Simulation summary

formula  space group  functional  result
Ca3Pd20Si6  Fm-3m, #225  r2SCAN  Ca 3d PDOS at E_F (states/eV/Ca atom) 0.19; Pd 4d PDOS at E_F (states/eV/Pd atom) 0.23; Si 3p PDOS at E_F (states/eV/Si atom) 0.47
BaCuAuGe2  I-4m2, #119  r2SCAN  Ba 5d PDOS at E_F (states/eV/Ba atom) 0.38; Cu 3d PDOS at E_F (states/eV/Cu atom) 0.14; Au 5d PDOS at E_F (states/eV/Au atom) 0.11; Ge 4s PDOS at E_F (states/eV/Ge atom) 0.043; Ge 4p PDOS at E_F (states/eV/Ge atom) 0.44
DyZnAl  P6_3/mmc, #194  r2SCAN  Dy 5d PDOS at E_F (states/eV/Dy atom) 1.23; Zn 3d PDOS at E_F (states/eV/Zn atom) 0.026; Al 3p PDOS at E_F (states/eV/Al atom) 0.42
Ta3Co3C  Fd-3m  r2SCAN  Ta 5d PDOS at E_F (states/eV/Ta atom) 0.91; Co 3d PDOS at E_F (states/eV/Co atom) 1.07; C 2p PDOS at E_F (states/eV/C atom) 0.10
V3(P2S6)2  C2, #5  r2SCAN+rVV10  V 3d PDOS at E_F (states/eV/V atom) 1.23; P 3p PDOS at E_F (states/eV/P atom) 0.015; S 3p PDOS at E_F (states/eV/S atom) 0.083
Li2Ba3PaO6  P-3m1, #164  r2SCAN  Ba 5d PDOS at E_F (states/eV/Ba atom) 0.21; Pa 6d PDOS at E_F (states/eV/Pa atom) 0.010; Pa 5f PDOS at E_F (states/eV/Pa atom) 0.057; O 2p PDOS at E_F (states/eV/O atom) 0.016
CoZnSb  Pnma  r2SCAN  Co 3d PDOS at E_F (states/eV/Co atom) 1.18; Zn 3d PDOS at E_F (states/eV/Zn atom) 0.014; Sb 5s PDOS at E_F (states/eV/Sb atom) 0.049; Sb 5p PDOS at E_F (states/eV/Sb atom) 0.37
YAg3Ga3  P21/m  r2SCAN  Y 4d PDOS at E_F (states/eV/Y atom) 0.70; Ag 4d PDOS at E_F (states/eV/Ag atom) 0.051; Ga 4s PDOS at E_F (states/eV/Ga atom) 0.048; Ga 4p PDOS at E_F (states/eV/Ga atom) 0.29
Ca2Ir3ZnGa4  P-4m2, #115  r2SCAN  Ca 3d PDOS at E_F (states/eV/Ca atom) 0.27; Ir 5d PDOS at E_F (states/eV/Ir atom) 0.52; Zn 3d PDOS at E_F (states/eV/Zn atom) 0.018; Ga 4s PDOS at E_F (states/eV/Ga atom) 0.073; Ga 4p PDOS at E_F (states/eV/Ga atom) 0.40
La8PdGe2  C2/m  r2SCAN  La 5d PDOS at E_F (states/eV/La atom) 0.98; La 4f PDOS at E_F (states/eV/La atom) 0.11; Pd 4d PDOS at E_F (states/eV/Pd atom) 0.15; Ge 4s PDOS at E_F (states/eV/Ge atom) 0.025; Ge 4p PDOS at E_F (states/eV/Ge atom) 0.22
TiNbCP  P6_3mc, #186  r2SCAN  Ti 3d PDOS at E_F (states/eV/Ti atom) 0.32; Nb 4d PDOS at E_F (states/eV/Nb atom) 0.36; C 2p PDOS at E_F (states/eV/C atom) 0.034; P 3p PDOS at E_F (states/eV/P atom) 0.048
BiCu2F8  I222, #23  r2SCAN+U  Bi 6s PDOS at E_F (states/eV/Bi atom) 0.35; Bi 6p PDOS at E_F (states/eV/Bi atom) 0.001; Cu 3d PDOS at E_F (states/eV/Cu atom) 0.044; F 2p PDOS at E_F (states/eV/F atom) 0.096